Compound; Case; Functional; Remark; E_seg at the most stable segregation site, relative to a substitutional site in bulk CoSi2 (negative if bound) [eV]
Cu substituting for Si at the Σ5 (310)[001] symmetric tilt grain boundary in fluorite CoSi2; one solute atom per 0.89 nm²; DFT (PBEsol); not checked against measurements; -1.15